Simulation summary

compound; symmetry; case; theory; remark; result
monoclinic ordered CuInS₁.₅Se₀.₅; #5; -; DFT-PBE; -; calculated energy separation between the highest filled and lowest empty states 0.044 eV
trigonal ordered InP₀.₂₅As₀.₅Sb₀.₂₅; #156; Ge_P defect, 1 out of 4; LAK; -; calculated energy separation between the highest filled and lowest empty states 0.000 eV
trigonal ordered W₀.₅Mo₀.₅SeTe; #156; V_Mo (q = 0) defect (next to 6 Se), 36-atom host supercell; rev-vdW-DF2; -; calculated energy separation between the highest filled and lowest empty states 0.000 eV
orthorhombic PdSSe; #29; P_S defect, 1 out of 8; DFT-PBE; -; calculated energy separation between the highest filled and lowest empty states 0.000 eV
orthorhombic ordered InAs₀.₂₅Sb₀.₇₅; #38; -; DFT-PBEsol; -; calculated energy separation between the highest filled and lowest empty states 0.000 eV
monoclinic Al₅As₃GaP₂Sb; #8; Zn_Al defect (next to 1 As, 1 P and 2 Sb), 20% Zn-doped; DFT-r2SCAN; -; calculated energy separation between the highest filled and lowest empty states 0.000 eV
TiPtSi; Pnma; -; DFT-PBE; -; calculated energy separation between the highest filled and lowest empty states 0.000 eV
monoclinic Al₂Ga₃InN₆; #6; V_Ga (q = 0) defect (site 1 of 3), 24-atom host supercell; DFT-r2SCAN; -; calculated energy separation between the highest filled and lowest empty states 0.334 eV
rhombohedral ordered InAs₀.₈Sb₀.₂; #160; -; DFT-r2SCAN; -; calculated energy separation between the highest filled and lowest empty states 0.000 eV
trigonal AlGaNP; #156; Pb_Ga defect, 1 out of 9; DFT-PBE; -; calculated energy separation between the highest filled and lowest empty states 0.000 eV
orthorhombic ordered AgGaTe₀.₅Se₁.₅; #42; Mg_Ga defect, 1 out of 8; DFT-PBEsol; -; calculated energy separation between the highest filled and lowest empty states 0.000 eV
InGaAlAs3; P3m1; -; RPBE; -; calculated energy separation between the highest filled and lowest empty states 0.039 eV
trigonal ordered Ga₀.₅Al₀.₅As₀.₅Sb₀.₅; #156; Sn_Al defect, 1 out of 9; SCAN; -; calculated energy separation between the highest filled and lowest empty states 0.000 eV
trigonal AsGa₃PSb; #156; V_Ga (q = 0) defect (next to 3 As and 1 Sb), 24-atom host supercell; DFT-HSE06; doubtful: the moment doesn't fit the electron count, so bands are partly filled on this k-mesh; "calculated energy separation between the highest filled and lowest empty states 0.000 eV; M_tot per cell 1.496 μB; maximum site-projected spin moment 0.180 μB"
cubic indium monoarsenide; #216; Mg_In defect, 1 out of 16; DFT-PBEsol; -; calculated energy separation between the highest filled and lowest empty states 0.000 eV
monoclinic GeSi₅; #12; As_Ge defect, 1 out of 6; DFT-PBEsol; -; calculated energy separation between the highest filled and lowest empty states 0.000 eV